Compound  Space group  Method  Result
β-MnTe₂O₅  -  HSE06, on the structure from r2SCAN+U  electronic permittivity 4.11
Y₃C₂Cl₂  R3̄m, No. 166  r2SCAN+D4  formation energy -1.33 eV per atom